First-principles data

compound; symmetry; system; method; remark; result
PuNiC2; Amm2; -; DFT-PBEsol; -; "unit-cell parameter a 3.582 Å; lattice parameter b 4.501 Å; cell length c 5.931 Å"
As2O7Zn2; P-1, no. 2; -; DFT-r2SCAN; -; "unit-cell parameter a 4.833 Å; lattice parameter b 5.491 Å; cell length c 10.62 Å; crystallographic density D_x 4.934 g cm⁻³; average nearest-neighbour interatomic distance 1.743 Å; average nearest-neighbor distance around Zn (CN = 5) 2.071 Å"
FeSi2; Cmce, no. 64; osmium substituting for iron (site 2 of 2), 1 in 8; DFT-r2SCAN; -; "unit-cell parameter a 9.857 Å; lattice parameter b 7.766 Å; cell length c 7.820 Å; average distance from the dopant site to its 8 nearest neighbors 2.440 Å; ΔV/V (per-atom volumes) 2.087 %"
TaW3Se8; P-6m2; Fe substituting for W (site 2 of 2), 1 in 9; rev-vdW-DF2; -; "unit-cell parameter a 3.341 Å; cell length c 25.88 Å; average distance from the dopant site to its 6 nearest neighbors 2.459 Å; ΔV/V (per-atom volumes) -0.515 %"
C2MoNTi2; Imm2, no. 44; -; DFT-r2SCAN; -; "unit-cell parameter a 3.048 Å; lattice parameter b 4.270 Å; cell length c 9.211 Å; crystallographic density D_x 6.363 g cm⁻³; average nearest-neighbour interatomic distance 2.126 Å; average nearest-neighbor distance around Ti (CN = 6) 2.143 Å"
GaInO4Zn; R3m, no. 160; platinum substituting for zinc, 1 in 4; DFT-HSE06; -; "unit-cell parameter a 3.343 Å; cell length c 25.35 Å; average distance from the dopant site to its 4 nearest neighbors 2.041 Å; ΔV/V (per-atom volumes) 1.643 %"
In2SeTe; R-3m, no. 166; phosphorus substituting for selenium, 14.3% P; DFT-r2SCAN; -; "unit-cell parameter a 4.264 Å; cell length c 20.77 Å; average distance from the dopant site to its 6 nearest neighbors 2.811 Å; ΔV/V (per-atom volumes) -1.595 %"
breyite (CaSiO3); P-1; Se substituting for O (site 1 of 9), 1 in 36; DFT-PBEsol; -; "unit-cell parameter a 6.595 Å; lattice parameter b 6.814 Å; cell length c 9.446 Å; average nearest-neighbor distance at the doped site 2.144 Å; ΔV/V (per-atom volumes) 3.277 %"
Al4AsPSb2; P3m1, no. 156; indium substituting for aluminum (next to 1 As and 3 Sb), 1 in 36; DFT-r2SCAN; -; "unit-cell parameter a 4.151 Å; cell length c 13.70 Å; average distance from the dopant site to its 4 nearest neighbors 2.698 Å; ΔV/V (per-atom volumes) 0.530 %"
C2NbTa; R-3m, no. 166; nitrogen substituting for carbon (next to 6 Ta), 25% N; DFT-r2SCAN; -; "unit-cell parameter a 3.158 Å; cell length c 30.95 Å; average distance from the dopant site to its 6 nearest neighbors 2.286 Å; ΔV/V (per-atom volumes) -0.569 %"
Fe3Al; Fm-3m; Pt substituting for Al, 1 in 8; DFT-PBEsol; -; "unit-cell parameter a 5.683 Å; average distance from the dopant site to its 8 nearest neighbors 2.494 Å; ΔV/V (per-atom volumes) 1.279 %"
Cl3CrRb; C2/c, no. 15; iron substituting for chromium (site 2 of 2), 1 in 8; DFT-HSE06; not the ground state; "unit-cell parameter a 12.45 Å; lattice parameter b 7.123 Å; cell length c 12.90 Å; average distance from the dopant site to its 4 nearest neighbors 2.478 Å; ΔV/V (per-atom volumes) -0.631 %"